HSE predicts that the (110) surface of BaPd$_{2}$O$_{3}$ [I4$_{1}$/amd, #141] (terminated by a half layer of Pd over BaO$_{3}$, from the bulk band edges) has an electron affinity of 2.84 eV.
HSE gives the (01-11) surface of Mg$_{2}$ZnSb$_{2}$ [P3m1, #156] (terminated by Sb over Zn, from the bulk band edges) an electron affinity of 5.05 eV.
HSE gives the (001) surface of MgZn$_{7}$O$_{8}$ [Cm, #8] (terminated by Zn$_{2}$O$_{2}$ over Zn$_{2}$O$_{2}$ and Zn$_{2}$O$_{2}$, from the bulk band edges) an electron affinity of 4.32 eV.
HSE gives the (103) surface of Cu2BeSnSe4 [I-4] (ending in Se over Be, from the bulk band edges) an electron affinity of 4.50 eV.